Calculated properties

Q: What does r2SCAN+rVV10 give for Cd1 Rb1 Sc1 Te3 (Cmcm)?
A: The scattering efficiency of the strongest Raman line above 50 cm⁻¹ is 1393.7 10⁻⁹ per cm and steradian, the scattering efficiency of all the Raman lines above 50 cm⁻¹, longitudinal ones aside is 3800.9 10⁻⁹ per cm and steradian, the share of the strongest Raman line in the spectrum's area is 37 % and the highest vibration at Γ, without the longitudinal shift is 220 cm⁻¹.

Task: estimate the r2SCAN+rVV10 result for Bi1 Cl1 O2 Sr1 (Cmcm).
Answer: scattering efficiency of the strongest Raman line above 50 cm⁻¹ 192.2 10⁻⁹ per cm and steradian, scattering efficiency of all the Raman lines above 50 cm⁻¹, longitudinal ones aside 683.6 10⁻⁹ per cm and steradian, share of the strongest Raman line in the spectrum's area 28 % and highest vibration at Γ, without the longitudinal shift 576 cm⁻¹

Q: What does r2SCAN+D3 give for B1 Cs1 Li2 S3 (Pnma)?
A: The scattering efficiency of the strongest Raman line above 50 cm⁻¹ is 181.4 10⁻⁹ per cm and steradian, the scattering efficiency of all the Raman lines above 50 cm⁻¹, longitudinal ones aside is 668.5 10⁻⁹ per cm and steradian, the share of the strongest Raman line in the spectrum's area is 27 % and the highest vibration at Γ, without the longitudinal shift is 881 cm⁻¹.

Task: estimate the DFT (r2SCAN) result for O6 Pr3 Tl1 (Cmc21).
Answer: scattering efficiency of the strongest Raman line above 50 cm⁻¹ 347.2 10⁻⁹ per cm and steradian, scattering efficiency of all the Raman lines above 50 cm⁻¹, longitudinal ones aside 2319.9 10⁻⁹ per cm and steradian and share of the strongest Raman line in the spectrum's area 15 %